[r²SCAN+D4] ordered In0.75Ga0.25P0.5As0.5 (No. 42), neutral As-on-P antisite defect, 32 atoms per supercell, pure elements as reference (remark: doubtful: it includes the strain energy of another functional's geometry): formation energy E_f = -0.01 eV
[optB88-vdW] intermetallic Ca3YAl8 (No. 156), neutral B in an interstitial position, 36 atoms per supercell, pure elements as reference (remark: doubtful: it includes the strain energy of another functional's geometry): formation energy E_f = 1.47 eV
[DFT (LDA)] yttrium aluminum nitride Y3AlN (No. 63), neutral Y monovacancy (15-fold site), 30 atoms per supercell, pure elements as reference (remark: doubtful: it includes the strain energy of another functional's geometry): formation energy E_f = 3.23 eV
[MACE-MPA-0 (machine-learned potential)] B3NPAs (No. 8), neutral B-on-As antisite defect, 24 atoms per supercell, pure elements as reference (remark: doubtful: it relaxed to a cell whose proportions differ from the given one's by over 8%): formation energy E_f = 0.54 eV
[rVV10] ruthenium platinum nickel germanide RuPt4NiGe4 (No. 38), neutral Ge monovacancy (next to 6 Pt and 1 Ru), 30 atoms per supercell, pure elements as reference (remark: doubtful: it includes the strain energy of another functional's geometry): formation energy E_f = 1.45 eV
[BEEF-vdW] intermetallic MgYPt2 (No. 225), neutral Pt monovacancy, 32 atoms per supercell, pure elements as reference (remark: doubtful: it includes the strain energy of another functional's geometry): formation energy E_f = 1.55 eV
[r²SCAN+SOC] intermetallic MgLa2Y (No. 12), neutral Mg-on-Y antisite defect, 32 atoms per supercell, pure elements as reference (remark: doubtful: it includes the strain energy of another functional's geometry): formation energy E_f = 0.14 eV
[PET-OMat-S (machine-learned potential)] strontium lanthanum telluride SrLa4Te5 (No. 139), neutral Te monovacancy (next to 5 La and 1 Sr), 30 atoms per supercell, pure elements as reference: formation energy E_f = 4.20 eV
[hybrid DFT (HSE06)] Ga2Al5PAs6 (No. 8), neutral Al monovacancy (site 4 of 5), 28 atoms per supercell, pure elements as reference (remark: doubtful: it includes the strain energy of another functional's geometry): formation energy E_f = 5.24 eV
[MACE-MPA-0 (machine-learned potential)] TiNi6Ge (P4/mmm), neutral Ge vacancy, 32-atom cell, from the pure elements: formation energy E_f = 2.42 eV
[WC] TlIn4I5 (R-3m), neutral I vacancy (site 3 of 3), 30-atom cell, from the pure elements (remark: doubtful: it includes the strain energy of another functional's geometry): formation energy E_f = 2.96 eV
[DFT (PBEsol)] Ca6Al2O (C2/m), neutral O interstitial, 36-atom cell, from the pure elements: formation energy E_f = -6.36 eV
[BLYP] intermetallic Ni2Cu4Al9 (No. 164), neutral Ni interstitial, 45 atoms per supercell, pure elements as reference (remark: doubtful: it includes the strain energy of another functional's geometry): formation energy E_f = -0.58 eV
[N12] intermetallic Nb8Pd (No. 139), neutral H in an interstitial position, 27-atom simulation cell, Pd-rich chemical potentials (remark: doubtful: it includes the strain energy of another functional's geometry): formation energy E_f = -0.30 eV
[DFT (PBEsol)] intermetallic Co2PdNi6 (No. 12), neutral Co-on-Pd antisite defect, 36 atoms per supercell, pure elements as reference: formation energy E_f = -0.12 eV
[DFT (PBEsol)] hafnium tantalum niobium nitride HfTa2Nb5N8 (No. 1), neutral Nb-on-Ta antisite defect (site 1 of 2), 32 atoms per supercell, pure elements as reference: formation energy E_f = -0.19 eV